DFT results

| Formula | Case | Functional | Remark | Core-level O 1s binding-energy shift (relative to its element's mean in the defect-free film) [eV] |
|---|---|---|---|---|
| amorphous InGaZnO4 of low density (4.75 g/cm³) | O atom (of a hydroxyl; neighbours Ga at 1.88 Å (which has 3 O), In at 2.21 Å (6 O); H at 0.964 Å; 0.96 Å from the defect) at an O vacancy holding two H (charge +2; as one H on metal and a hydroxyl; the missing O was bonded to 1 In, 1 Ga and 1 Zn; nearest metals Ga at 1.8 Å, In at 2.1 Å, Zn at 2.6 Å, Ga at 3.1 Å and Zn at 3.8 Å) | r2SCAN ΔSCF | a learned potential made the glass; without the cell's charged background, about 0.2 eV higher per unit of positive charge | 2.37 |